First-principles data

- ZrN (zirconium nitride) [P63/mmc]: r2SCAN E_hull (compound itself excluded from the hull) -92 meV atom⁻¹, DOS at E_F 0.10 per eV per atom